Simulation summary

compound & symmetry & case & functional & remark & result \\
\hline
Ru$_{9}$Ir$_{5}$ & P3m1, trigonal & copper atom occupying an iridium lattice site (site 2 of 5), 20% Cu-doped & AM05 & - & DOS within ~0.4 eV of E$_{F}$ 0.862 states/eV per atom \\
Ta3ReSe8 & Imm2 & V_Se× (site 1 of 4), cell size N_atoms = 24 & rVV10 & - & DOS within ~0.4 eV of E$_{F}$ 0.498 states/eV per atom \\
Au8Ga2Sb & C2/m & - & DFT-PBEsol & doubtful: the k-mesh, or the interpolation on it, may be too coarse & DOS within ~0.4 eV of E$_{F}$ 0.311 states/eV per atom \\
Hf$_{2}$Nb$_{7}$C$_{6}$ & P1, triclinic & - & DFT-HSE06 & - & DOS within ~0.4 eV of E$_{F}$ 0.233 states/eV per atom \\
Ti$_{2}$MoC$_{2}$Si & P3m1, trigonal & gallium atom occupying a silicon lattice site (6-fold site), site fraction 1/8 & DFT-r2SCAN & - & DOS within ~0.4 eV of E$_{F}$ 0.379 states/eV per atom \\
Sc$_{5}$S$_{7}$ & C2/m, monoclinic & selenium atom occupying a sulfur lattice site (site 4 of 4), site fraction 1/21 & MVS & - & DOS within ~0.4 eV of E$_{F}$ 0.240 states/eV per atom \\
Y$_{3}$TaPt$_{12}$ & P4/mmm, tetragonal & neutral yttrium monovacancy (site 1 of 2), 32 atoms per supercell & DFT-HSE06 & - & DOS within ~0.4 eV of E$_{F}$ 0.463 states/eV per atom \\
RuIr3Co3 & P63/m & Pd substituting for Ru, 1 in 4 & DFT-PBEsol & - & DOS within ~0.4 eV of E$_{F}$ 1.331 states/eV per atom; degree of spin polarisation around E$_{F}$ 3.14 %; maximum site-projected spin moment 1.295 μ_B \\
IrCuZn$_{6}$ & Pmm2, orthorhombic & mercury atom occupying a zinc lattice site (site 1 of 4), site fraction 1/24 & HISS & - & DOS within ~0.4 eV of E$_{F}$ 0.225 states/eV per atom \\
NbSnPtS$_{6}$ & P3m1, trigonal & neutral interstitial tin, 36 atoms per supercell & DFT-HSE06 & - & DOS within ~0.4 eV of E$_{F}$ 0.159 states/eV per atom \\
ordered Zr$_{0.5}$Ti$_{0.5}$Ni$_{2}$ & Cmmm, orthorhombic & - & DFT-PBEsol & - & DOS within ~0.4 eV of E$_{F}$ 0.890 states/eV per atom; enthalpy of mixing ΔH$_{mix}$ from the I4/mmm end members TiNi$_{2}$ and ZrNi$_{2}$ 22.39 meV per atom \\
orthorhombic iron tetraboride & - & - & DFT-PBEsol & - & DOS within ~0.4 eV of E$_{F}$ 0.351 states/eV per atom; polycrystalline shear modulus in the Voigt-Reuss-Hill approximation 197.4 GPa; VRH Young's modulus 483.1 GPa; ν$_{H}$ 0.223; longitudinal wave velocity of the polycrystalline aggregate 10.87 km s⁻¹; polycrystalline transverse sound velocity 6.490 km s⁻¹ \\
V$_{3}$WAl$_{2}$C$_{2}$ & P3m1, trigonal & - & DFT (LDA) & - & DOS within ~0.4 eV of E$_{F}$ 0.574 states/eV per atom \\
TiAu$_{2}$Cu & P4/mmm, tetragonal & mercury atom occupying a gold lattice site, site fraction 1/16 & DFT-PBEsol & - & DOS within ~0.4 eV of E$_{F}$ 0.702 states/eV per atom; degree of spin polarisation around E$_{F}$ 2.27 %; net spin magnetic moment per cell 4.508 μ_B; maximum site-projected spin moment 0.481 μ_B \\
PtPdSi & Pm, monoclinic & arsenic atom occupying a silicon lattice site (site 3 of 3), site fraction 1/12 & OFR2 & - & DOS within ~0.4 eV of E$_{F}$ 0.190 states/eV per atom \\
K2IrF6 & P-3m1 & neutral Ir-on-K antisite, 27-atom cell & DFT-PBEsol & - & DOS within ~0.4 eV of E$_{F}$ 0.607 states/eV per atom; degree of spin polarisation around E$_{F}$ -19.44 %; net spin magnetic moment per cell 0.997 μ_B; maximum site-projected spin moment 0.188 μ_B \\